Simulation summary

crystal	symmetry	case	functional	remark	⁶⁹Ga quadrupole coupling constant [MHz]	spin density integrated over the atom's Voronoi cell [electrons]
IGZO	No. 10	vacancy–Al defect pair (V_Zn–Al_Zn), Ga and Zn ordered in rows, charge 0, spin 1/2, about C1 symmetry, nucleus: Ga with 5 O at 1.87 to 2.17 Å, 1.9 Å from the atom with the most spin	DD-PBE0 on HSE06 geometries	this charge is never the stable one	-11.6	-0.009
wurtzite GaN	P63mc	Co on Ga's site, charge -1, spin 3/2, about C3v symmetry, nucleus: Ga with 4 N at 1.91 to 1.97 Å, 3.17 Å from the atom with the most spin, mean of 3 alike	PBEsol on HSE06 geometries	-	-12.2	0.006
beta-gallium oxide	No. 12	vacancy on the Ga sublattice (V_Ga), charge -2, spin 1/2, on the Ga site with 4 O at a mean 1.84 Å, about Cs symmetry, nucleus: Ga with 4 O at 1.83 to 1.87 Å, 4.29 Å from the atom with the most spin	PBEsol on HSE06 geometries	the state is in doubt	14.8	0.000
alpha-quartz silica	No. 154	Ga–C defect pair (Ga_Si–C_O), charge -1, spin 1, about C1 symmetry, nucleus: Ga with 3 O at 1.81 to 1.82 Å and 1 C at 1.89 Å, part of the defect, 1.89 Å from the atom with the most spin	r2SCAN on HSE06 geometries	-	-28.6	0.019